First-principles data

crystal; space group; case; functional; remark; result
Al6Ni3PtCo2; P2/m; -; GGA-PBEsol; -; "D(E) averaged from about 0.4 eV below to about 0.4 eV above E_F 0.490 states/eV per atom; spin polarization near E_F 2.06 %; max. atomic spin moment m_s 0.523 μ_B"
MgAuIn; F-43m; (110) surface, 11.4 Å film; GGA-PBEsol; -; E_vac − E_F 4.12 eV
YbBr2; Pbca; (010) surface, 13.5 Å film; HLE17; "doubtful: the pseudopotential, basis or grid may have caused an error; 4f levels left out"; valence band maximum below the vacuum level 9.15 eV
Ga3Nb5; I4/mcm; (101) surface, 4.5 Å film; BEEF-vdW; -; D(E) averaged from about 0.2 eV below to about 0.2 eV above E_F 0.836 states/eV per atom
Zn7S6Te; R3m; neutral Te-on-Zn antisite defect (site 2 of 7), 42-atom cell, from the pure elements; r²SCAN+D3(BJ); -; E_form 4.16 eV
HfPt3S8; C2/m; -; HSE06+D3; doubtful: differences from other cells or methods may come from unequal k-meshes, smearings or other settings; electron effective mass 0.44 m₀
Mo7TiN8; P-6m2; -; GGA-PBEsol; -; formation energy per atom -0.74 eV/atom
ZrHf3Sc4N8; R-3m; neutral missing Hf atom, 32-atom cell; r²SCAN; -; D(E) averaged from about 0.4 eV below to about 0.4 eV above E_F 0.162 states/eV per atom
PtCoO4; I4_1md; Al on the Co site, 1 in 4; r²SCAN; -; D(E) averaged from about 0.4 eV below to about 0.4 eV above E_F 0.404 states/eV per atom
Ag2FeLa5; Pbam; (010) surface, 12.2 Å film; HSE; -; calculated energy band gap 0.00 eV
WNb3SeTe7; Cm; neutral Te interstitial, 36-atom cell; HSE; -; D(E) averaged from about 0.4 eV below to about 0.4 eV above E_F 0.468 states/eV per atom
SbTe; P-3m1; Pd substituting for Sb (site 2 of 3), 1 in 24; vdW-DF-cx; doubtful: the moment doesn't fit the electron count, so bands are partly filled on this k-mesh; "total spin moment per cell 0.799 μ_B; max. atomic spin moment m_s 0.220 μ_B"
W4Ti; I4/m; -; GGA-PBEsol; -; D(E) averaged from about 0.2 eV below to about 0.2 eV above E_F 0.553 states/eV per atom
CrTi2HfC4; C2/m; -; r²SCAN; -; net magnetization 0.23 μB per atom
ZrNbSe2Te2; P2/m; Cl substituting for Te, 1 in 8; LDA; doubtful: it includes the strain energy of another functional's geometry; substitution energy -1.71 eV
Rh3Te8; R-3; Br on the Te site (4-fold site), 1 in 24; GGA-PBEsol; -; D(E) averaged from about 0.4 eV below to about 0.4 eV above E_F 0.361 states/eV per atom
GaRuMg2; P6_3/mmc; -; GGA-PBEsol; -; average volume per atom 17.3 Å3/atom
AuRh2Y5; Fmmm; neutral missing Rh atom, 32-atom cell; optB88-vdW; -; D(E) averaged from about 0.4 eV below to about 0.4 eV above E_F 0.998 states/eV per atom
AgBa5; P4/mmm; -; MACE-MPA-0 (machine-learned potential); -; average volume per atom 54.0 Å3/atom
ScKSeTe; R3m; (11-20) surface, 4.1 Å film; r²SCAN; -; calculated lowest direct bandgap 2.404 eV
Mn2MoSi; C2/m; -; GGA-PBEsol; -; "D(E) averaged from about 0.4 eV below to about 0.4 eV above E_F 0.604 states/eV per atom; VRH shear modulus G 126.9 GPa; E_VRH 330.5 GPa; ν_H 0.302; longitudinal sound velocity v_l (polycrystalline) 7.354 km/s; polycrystalline transverse sound velocity 3.917 km/s"
Mo2WSe6; Cm; -; rev-vdW-DF2; -; hole effective mass m_h* harmonically averaged over directions 0.936 m₀
GaP; P4_2/mnm; Se on the P site, 1 in 16; HSE; doubtful: it includes the strain energy of another functional's geometry; substitution energy 0.88 eV
PdLaSb2; P4/nmm; (100) surface, 9.0 Å film; GGA-PBEsol; -; "average distance from each atom to its closest neighbor 2.812 angstrom; film thickness (nucleus to nucleus) 7.406 angstrom; minimum distance between any two atoms 2.611 angstrom"